{"formula": "monoclinic Ag2Au4Cd3", "sg": "C2/m, No. 12", "case": "(010) biaxial strain, ε = -2.4%", "xc": "optB88-vdW", "calculated E_g [eV]": 0.00}
{"formula": "orthorhombic Ga2Hf5O2Zr", "sg": "Amm2, No. 38", "xc": "PBEsol", "calculated E_g [eV]": 0.00}